{"compound": "K₂Pb(BO₃)₂", "space_group": "R3̄m, #166", "method": "r²SCAN + SOC", "valence-band spin splitting Δ_v [meV]": 0.00, "k-linear spin-splitting coefficient of the valence band [eV Å]": 0.00, "energy separation of the spin-split conduction bands [meV]": 0.00, "coefficient α of the linear-in-k spin splitting in the conduction band [eV Å]": 0.00}
{"compound": "Y₃GaO₆", "space_group": "Cmc2₁, #36", "method": "r²SCAN + SOC", "valence-band spin splitting Δ_v [meV]": 2, "energy separation of the spin-split conduction bands [meV]": 0.00}
{"compound": "Ru2As3P", "space_group": "Pm", "method": "r²SCAN + SOC", "valence-band spin splitting Δ_v [meV]": 6, "energy separation of the spin-split conduction bands [meV]": 22}
{"compound": "K₂U₂MoO₁₀", "space_group": "P2₁/c, #14", "method": "r²SCAN + SOC", "valence-band spin splitting Δ_v [meV]": 0.00, "k-linear spin-splitting coefficient of the valence band [eV Å]": 0.00, "energy separation of the spin-split conduction bands [meV]": 0.00, "coefficient α of the linear-in-k spin splitting in the conduction band [eV Å]": 0.00}
{"compound": "Cu₂P₈Se₃Br₂", "space_group": "Pbcm, #57", "method": "r²SCAN + SOC", "valence-band spin splitting Δ_v [meV]": 0.00, "k-linear spin-splitting coefficient of the valence band [eV Å]": 0.00, "energy separation of the spin-split conduction bands [meV]": 0.00, "coefficient α of the linear-in-k spin splitting in the conduction band [eV Å]": 0.00}
{"compound": "Tl₂Ni₃S₄", "space_group": "Fmmm, #69", "method": "r²SCAN + SOC", "valence-band spin splitting Δ_v [meV]": 0.00, "k-linear spin-splitting coefficient of the valence band [eV Å]": 0.00, "energy separation of the spin-split conduction bands [meV]": 0.00, "coefficient α of the linear-in-k spin splitting in the conduction band [eV Å]": 0.00}
{"compound": "Tl₃Pb₂SbS₆", "space_group": "C2/m, #12", "method": "r²SCAN + SOC", "valence-band spin splitting Δ_v [meV]": 0.00, "k-linear spin-splitting coefficient of the valence band [eV Å]": 0.00, "energy separation of the spin-split conduction bands [meV]": 0.00, "coefficient α of the linear-in-k spin splitting in the conduction band [eV Å]": 0.00}
{"compound": "Ba₂CaMoO₆", "space_group": "C2/m, #12", "method": "r²SCAN + SOC", "valence-band spin splitting Δ_v [meV]": 0.00, "k-linear spin-splitting coefficient of the valence band [eV Å]": 0.00, "energy separation of the spin-split conduction bands [meV]": 0.00, "coefficient α of the linear-in-k spin splitting in the conduction band [eV Å]": 0.00}
{"compound": "C₇H₁₁LaN₁₀O₆", "space_group": "I2₁2₁2₁, #24", "method": "r²SCAN + SOC", "valence-band spin splitting Δ_v [meV]": 0.00, "energy separation of the spin-split conduction bands [meV]": 0.00}
{"compound": "C₇H₁₁CuI₂N₂", "space_group": "C2/m, #12", "method": "r²SCAN + SOC", "valence-band spin splitting Δ_v [meV]": 0.00, "k-linear spin-splitting coefficient of the valence band [eV Å]": 0.00, "energy separation of the spin-split conduction bands [meV]": 0.00, "coefficient α of the linear-in-k spin splitting in the conduction band [eV Å]": 0.00}
{"compound": "ordered Zr₀.₅Ti₀.₅IrAs", "space_group": "Pm, #6", "method": "r²SCAN + SOC", "valence-band spin splitting Δ_v [meV]": 0.00, "k-linear spin-splitting coefficient of the valence band [eV Å]": 0.06, "energy separation of the spin-split conduction bands [meV]": 0.00}
{"compound": "LiYAs₂O₇", "space_group": "C2, #5", "method": "r²SCAN + SOC", "valence-band spin splitting Δ_v [meV]": 0.00, "energy separation of the spin-split conduction bands [meV]": 0.00}
{"compound": "CeSnBr6", "space_group": "C2/m", "method": "r²SCAN + SOC", "valence-band spin splitting Δ_v [meV]": 0.00, "k-linear spin-splitting coefficient of the valence band [eV Å]": 0.00, "energy separation of the spin-split conduction bands [meV]": 0.00, "coefficient α of the linear-in-k spin splitting in the conduction band [eV Å]": 0.00}
{"compound": "C₁₄H₁₁ClN₄O₂S", "space_group": "P1̄, #2", "method": "r²SCAN + SOC", "valence-band spin splitting Δ_v [meV]": 0.00, "k-linear spin-splitting coefficient of the valence band [eV Å]": 0.00, "energy separation of the spin-split conduction bands [meV]": 0.00, "coefficient α of the linear-in-k spin splitting in the conduction band [eV Å]": 0.00}
{"compound": "CsLiHfSe3", "space_group": "P21/m", "method": "r²SCAN + SOC", "valence-band spin splitting Δ_v [meV]": 0.00, "k-linear spin-splitting coefficient of the valence band [eV Å]": 0.00, "energy separation of the spin-split conduction bands [meV]": 0.00, "coefficient α of the linear-in-k spin splitting in the conduction band [eV Å]": 0.00}
{"compound": "LiY(BH₄)₄", "space_group": "P4̄2m, #111", "method": "r²SCAN + SOC", "valence-band spin splitting Δ_v [meV]": 0.00, "energy separation of the spin-split conduction bands [meV]": 32}
{"compound": "C19H15N3O2", "space_group": "P-1", "method": "r²SCAN + SOC", "valence-band spin splitting Δ_v [meV]": 0.00, "k-linear spin-splitting coefficient of the valence band [eV Å]": 0.00, "energy separation of the spin-split conduction bands [meV]": 0.00, "coefficient α of the linear-in-k spin splitting in the conduction band [eV Å]": 0.00}
{"compound": "rorisite (CaClF)", "space_group": "P4/nmm, #129", "method": "r²SCAN + SOC", "valence-band spin splitting Δ_v [meV]": 0.00, "k-linear spin-splitting coefficient of the valence band [eV Å]": 0.00, "energy separation of the spin-split conduction bands [meV]": 0.00, "coefficient α of the linear-in-k spin splitting in the conduction band [eV Å]": 0.00}
{"compound": "C₁₄H₁₈Br₄GeN₂", "space_group": "C2/m, #12", "method": "r²SCAN + SOC", "valence-band spin splitting Δ_v [meV]": 0.00, "k-linear spin-splitting coefficient of the valence band [eV Å]": 0.00, "energy separation of the spin-split conduction bands [meV]": 0.00, "coefficient α of the linear-in-k spin splitting in the conduction band [eV Å]": 0.00}
{"compound": "MgZrPt₂Sb₂", "space_group": "I4̄2d, #122", "method": "r²SCAN + SOC", "valence-band spin splitting Δ_v [meV]": 8, "k-linear spin-splitting coefficient of the valence band [eV Å]": 0.38, "energy separation of the spin-split conduction bands [meV]": 0.00, "coefficient α of the linear-in-k spin splitting in the conduction band [eV Å]": 0.09}
{"compound": "C₁₁H₉Cl₂NO₂", "space_group": "P1̄, #2", "method": "r²SCAN + SOC", "valence-band spin splitting Δ_v [meV]": 0.00, "k-linear spin-splitting coefficient of the valence band [eV Å]": 0.00, "energy separation of the spin-split conduction bands [meV]": 0.00, "coefficient α of the linear-in-k spin splitting in the conduction band [eV Å]": 0.00}
{"compound": "Li₈Bi₂Po", "space_group": "Immm, #71", "method": "r²SCAN + SOC", "valence-band spin splitting Δ_v [meV]": 0.00, "k-linear spin-splitting coefficient of the valence band [eV Å]": 0.00, "energy separation of the spin-split conduction bands [meV]": 0.00, "coefficient α of the linear-in-k spin splitting in the conduction band [eV Å]": 0.00}
{"compound": "Sn₆SiO₈", "space_group": "P6₃mc, #186", "method": "r²SCAN + SOC", "valence-band spin splitting Δ_v [meV]": 0.00, "energy separation of the spin-split conduction bands [meV]": 0.00}
{"compound": "Sr₃SeO₆", "space_group": "P2₁/c, #14", "method": "r²SCAN + SOC", "valence-band spin splitting Δ_v [meV]": 0.00, "k-linear spin-splitting coefficient of the valence band [eV Å]": 0.00, "energy separation of the spin-split conduction bands [meV]": 0.00, "coefficient α of the linear-in-k spin splitting in the conduction band [eV Å]": 0.00}
{"compound": "Mg₂AlSbO₆", "space_group": "R3, #146", "method": "r²SCAN + SOC", "valence-band spin splitting Δ_v [meV]": 7, "energy separation of the spin-split conduction bands [meV]": 0.00}
{"compound": "RbCa₂Cl₅", "space_group": "Immm, #71", "method": "r²SCAN + SOC", "valence-band spin splitting Δ_v [meV]": 0.00, "k-linear spin-splitting coefficient of the valence band [eV Å]": 0.00, "energy separation of the spin-split conduction bands [meV]": 0.00, "coefficient α of the linear-in-k spin splitting in the conduction band [eV Å]": 0.00}
{"compound": "Li₄US₅", "space_group": "I4/m, #87", "method": "r²SCAN + SOC", "valence-band spin splitting Δ_v [meV]": 0.00, "k-linear spin-splitting coefficient of the valence band [eV Å]": 0.00, "energy separation of the spin-split conduction bands [meV]": 0.00, "coefficient α of the linear-in-k spin splitting in the conduction band [eV Å]": 0.00}
{"compound": "Rb₂LiCoH₆", "space_group": "P3̄m1, #164", "method": "r²SCAN + SOC", "valence-band spin splitting Δ_v [meV]": 0.00, "k-linear spin-splitting coefficient of the valence band [eV Å]": 0.00, "energy separation of the spin-split conduction bands [meV]": 0.00, "coefficient α of the linear-in-k spin splitting in the conduction band [eV Å]": 0.00}
{"compound": "BaPdHfSe3", "space_group": "Cmcm", "method": "r²SCAN + SOC", "valence-band spin splitting Δ_v [meV]": 0.00, "k-linear spin-splitting coefficient of the valence band [eV Å]": 0.00, "energy separation of the spin-split conduction bands [meV]": 0.00, "coefficient α of the linear-in-k spin splitting in the conduction band [eV Å]": 0.00}
{"compound": "Cs₂HgPdCl₆", "space_group": "I4/mmm, #139", "method": "r²SCAN + SOC", "valence-band spin splitting Δ_v [meV]": 0.00, "k-linear spin-splitting coefficient of the valence band [eV Å]": 0.00, "energy separation of the spin-split conduction bands [meV]": 0.00, "coefficient α of the linear-in-k spin splitting in the conduction band [eV Å]": 0.00}
{"compound": "SrSiH₆", "space_group": "R3̄m, #166", "method": "r²SCAN + SOC", "valence-band spin splitting Δ_v [meV]": 0.00, "k-linear spin-splitting coefficient of the valence band [eV Å]": 0.00, "energy separation of the spin-split conduction bands [meV]": 0.00, "coefficient α of the linear-in-k spin splitting in the conduction band [eV Å]": 0.00}
{"compound": "Cs₂Ce(BO₃)₂", "space_group": "R3̄m, #166", "method": "r²SCAN + SOC", "valence-band spin splitting Δ_v [meV]": 0.00, "k-linear spin-splitting coefficient of the valence band [eV Å]": 0.00, "energy separation of the spin-split conduction bands [meV]": 0.00, "coefficient α of the linear-in-k spin splitting in the conduction band [eV Å]": 0.00}